Computed values

Fe₃GeC (C2/c) was studied in r²SCAN, where its modulus of rigidity (G) equals 58.6 GPa, its Young's modulus equals 156 GPa, its Poisson ratio equals 0.33, its ρ_calc equals 7.49 g/cc, its bulk modulus (K) equals 152 GPa and its A^U equals 1.4. Within r²SCAN, NpMn₂Si₂ (I4/mmm) is found to have an ε2^inter(3 eV) of 12 and an ε2^inter(5 eV) of 8.7.